[HSE06] LaGaAl2O6 [P-1]: mean distance from Ga to its 7 nearest neighbours = 2.312 Å